DFT results

Q: What does PBE+D3(BJ) give for a neutral Mo-site vacancy (site 1 of 4) in ordered MoS0.75Se0.75Te0.5 [Pm, no. 6] (24-atom cell, from the pure elements)?
A: The E_form is 5.47 eV.

Task: estimate the PBE result for neutral Pd on the Si site (site 1 of 2) in palladium silicide [P31m, no. 157] (27-atom cell, Si-rich) (remark: doubtful: it includes the strain energy of another functional's geometry).
Answer: E_form 3.36 eV